Simulation summary

| compound | functional | remark | initial-state Hf-I bond length for the ligand that is lost [Å] | total Mayer-Wiberg bond order to the leaving ligand | compliance-based force constant of the bond that breaks [N/m] | Bader fragment charge of the leaving ligand before dissociation [e] | vertical electronic dissociation energy (unrelaxed fragments) [kJ/mol] |
|---|---|---|---|---|---|---|---|
| gas-phase reaction HfI4 → HfI3 + I | PBE0-D3(BJ) | - | 2.662 | 1.19 | 180 | -0.51 | 410 |
| the gas-phase reaction HfI → Hf + I | PBE0-D3(BJ) | spin-orbit coupling is treated only roughly | 2.677 | 1.26 | 155 | -0.57 | 353 |